DFT results

## AuCu4Y5 (#123)
DFT-r2SCAN results
DOS within ~0.2 eV of E_F: 0.575 states/eV per atom

## Mo2NiRu (#139), (100) surface, 5.7 Å film
DFT (LDA) results
DOS within ~0.2 eV of E_F: 1.156 states/eV per atom